DFT results

| crystal | system | functional | remark | thermochemical onset at 0 K [eV] |
|---|---|---|---|---|
| SH-loss channel giving rearranged [Zr(SH)]⁻ in gas-phase DEA to Zr(SH)2 | - | B2GP-PLYP-D3(BJ)//ωB97X-D3(BJ) | not checked against measurements; a ground state's spin is unsure | 1.44 |
| gas-phase dissociative ionization e⁻ + Ti(OtBu) → Ti + OtBu⁺ (rearranged) + 2 e⁻ | - | r²SCAN-D4//ωB97X-D3(BJ) | not checked against measurements; a ground state's spin is unsure | 10.32 |
| gas-phase dissociative electron attachment e⁻ + MgCl(SMe) → Mg(SMe) + Cl⁻ | - | PBE0-D3(BJ)//ωB97X-D3(BJ) | not checked against measurements | 1.11 |
| gas-phase dissociative ionization e⁻ + Ru(CO)3(PMe3) → Ru(CO)3⁺ + PMe3 + 2 e⁻ | - | ωB97M-V//ωB97X-D3(BJ) | not checked against measurements; far from the other functionals | 9.20 |
| SbBr3 + O⁺ + 2e⁻ channel in the electron ionization of gas-phase SbOBr3 | - | ωB97M-V//ωB97X-D3(BJ) | not checked against measurements | 16.06 |
| gas-phase dissociative ionization e⁻ + SnCl2(NCMe) → SnCl2 + MeCN⁺ + 2 e⁻ | NCMe: acetonitrile | ωB97M-V//ωB97X-D3(BJ) | not checked against measurements | 12.49 |
| the gas-phase dissociative electron attachment e⁻ + POBr2 → POBr + Br⁻ | - | PBE0-D3(BJ)//ωB97X-D3(BJ) | not checked against measurements | -1.93 |
| SO2(OH)⁻ formation through loss of neutral CF3 in DEA to gaseous CF3SO3H | parent molecule: trifluoromethanesulfonic acid | PBE0-D3(BJ)//ωB97X-D3(BJ) | not checked against measurements | -0.34 |
| dissociative electron attachment to gas-phase COI2 yielding CI2⁻ + O | - | ωB97M-V//ωB97X-D3(BJ) | not checked against measurements | 5.21 |
| gas-phase dissociative electron attachment e⁻ + Sn(CH2Ph)Cl3 → SnCl3⁻ + CH2Ph | - | B2GP-PLYP-D3(BJ)//ωB97X-D3(BJ) | not checked against measurements; spin-contaminated | -1.54 |
| gas-phase ion-pair formation e⁻ + Hdmap → (CH3)2NCH2CHCH3⁺ (rearranged) + OH⁻ + e⁻ | parent molecule: 1-dimethylamino-2-propanol | PBE0-D3(BJ)//ωB97X-D3(BJ) | not checked against measurements | 7.24 |
| gas-phase dissociative electron attachment e⁻ + GaMe2(NMe2) → GaMe(NMe2)⁻ + CH3 | - | ωB97M-V//ωB97X-D3(BJ) | not checked against measurements | 2.02 |
| gas-phase dissociative ionization e⁻ + TeH(SiMe3) → TeH + SiMe3⁺ + 2 e⁻ | - | PBE0-D3(BJ)//ωB97X-D3(BJ) | not checked against measurements | 9.13 |
| gas-phase ion-pair formation e⁻ + MoMeF3 → MoMeF2⁺ + F⁻ + e⁻ | - | CCSD(T)//ωB97X-D3(BJ) | not checked against measurements | 10.19 |
| gas-phase dissociative electron attachment e⁻ + MgCl(OtBu) → MgCl⁻ + OtBu | - | B2GP-PLYP-D3(BJ)//ωB97X-D3(BJ) | not checked against measurements | 2.68 |
| gas-phase ion-pair formation e⁻ + LaH(OMe)2 → La(OMe)2⁺ + H⁻ + e⁻ | - | CCSD(T)//ωB97X-D3(BJ) | not checked against measurements | 6.82 |
| Sn(OH) + F⁺ + 2e⁻ channel in the electron ionization of gas-phase SnF(OH) | - | r²SCAN-D4//ωB97X-D3(BJ) | not checked against measurements | 22.86 |
| C2 + H⁺ + 2e⁻ channel in the electron ionization of gas-phase C2H | parent molecule: ethynyl radical | ωB97M-V//ωB97X-D3(BJ) | not checked against measurements | 18.40 |
| RhFCl + Cl⁺ + 2e⁻ channel in the electron ionization of gas-phase RhFCl2 | - | PBE0-D3(BJ)//ωB97X-D3(BJ) | not checked against measurements | 15.09 |
| MoCl2 + I⁺ + 2e⁻ channel in the electron ionization of gas-phase MoCl2I | - | ωB97M-V//ωB97X-D3(BJ) | not checked against measurements; includes a large, rough spin-orbit shift | 12.82 |
| the gas-phase dissociative ionization e⁻ + Nb(NH2)2 → Nb(NH2) + NH2⁺ + 2 e⁻ | - | ωB97M-V//ωB97X-D3(BJ) | not checked against measurements | 15.12 |
| gas-phase dissociative ionization e⁻ + tBu-amd → CH3CNC(CH3)3 + NtBu⁺ (rearranged) + 2 e⁻ | parent molecule: the neutral radical of the N,N'-di-tert-butylacetamidinato ligand | ωB97M-V//ωB97X-D3(BJ) | not checked against measurements | 9.16 |
| gas-phase dissociative ionization e⁻ + AlEt2Cl → AlEt2⁺ + Cl + 2 e⁻ | - | PBE0-D3(BJ)//ωB97X-D3(BJ) | not checked against measurements | 11.22 |
| gas-phase dissociative electron attachment e⁻ + HNEt2 → NEt2⁻ + H | parent molecule: diethylamine | B2GP-PLYP-D3(BJ)//ωB97X-D3(BJ) | not checked against measurements | 3.21 |